First-principles data

| compound | space group | functional | result |
|---|---|---|---|
| intermetallic Hf5ZnSn3 | P6_3/mcm, No. 193 | DFT (r2SCAN) | states at Fermi level with spin-orbit coupling 0.64 per eV per atom |
| Gd2Bi2O7 | Fd-3m | DFT (r2SCAN) | states at Fermi level with spin-orbit coupling 0.49 per eV per atom |
| intermetallic Hf2Pd3Pt3 | Pmmm, No. 47 | DFT (r2SCAN) | states at Fermi level with spin-orbit coupling 0.09 per eV per atom |
| zirconium vanadium platinum nitride Zr2VPtN | P4/mmm, No. 123 | DFT (r2SCAN) | states at Fermi level with spin-orbit coupling 0.15 per eV per atom; cohesive energy with spin-orbit coupling 6.38 eV/atom |